Cu₃AlNi₂ (space group #156)
functional: LDA
electronic density of states near the Fermi level (within about 0.2 eV): 0.705 states/eV per atom
spin polarization around the Fermi energy: -14.60 %
largest local spin magnetic moment μ_spin: 0.173 μB

HfZrSiP (space group #160)
functional: LAK
atomic volume: 19.6 Å³/atom

SrIr₂As₂ (space group #139)
functional: SevenNet-0 (machine-learned potential)
atomic volume: 21.0 Å³/atom

La₃SbAs₂ (space group #71)
functional: GGA-PBEsol
remark: without LO-TO splitting
highest-frequency Γ mode without LO–TO splitting: 165 1/cm

ordered Pt₅Si₀.₅Ge₀.₅ (space group #2)
functional: HSE06
remark: doubtful: the cells may differ in a second way, such as a distortion that only some of them made, so their differences needn't come from the stated change
atomic volume: 15.2 Å³/atom

MgPtNiZn (space group #119)
functional: PBEsol+DMFT
theoretical band-gap energy: 0.00 eV

In₃NAsSb (space group #156), -1% uniaxial strain along [1-100]
functional: HSE06
electronic density of states near the Fermi level (within about 0.2 eV): 0.128 states/eV per atom

CsRbAuF₆ (space group #8), +3% biaxial strain in the (010) plane
functional: PET-MAD-S 1.6 (machine-learned potential)
remark: without LO-TO splitting
highest-frequency Γ mode without LO–TO splitting: 579 1/cm

CuAgGaAlO₄ (space group #82)
functional: r²SCAN
atomic volume: 12.2 Å³/atom

Sb₂OSe₂ (space group #36)
functional: GGA-PBEsol
hole effective mass (harmonic mean over directions): 0.442 mₑ
highest Γ-point phonon frequency of the simulation cell: 469.7 1/cm

CdHgZn3S5 (space group R3m)
functional: DD-r2SCANH+SOC
theoretical band-gap energy: 2.24 eV

Mg₃HgSSe₃ (space group #38)
functional: GGA-PBEsol
remark: doubtful
average ε_∞: 5.897
directionally averaged long-wavelength refractive index: 2.429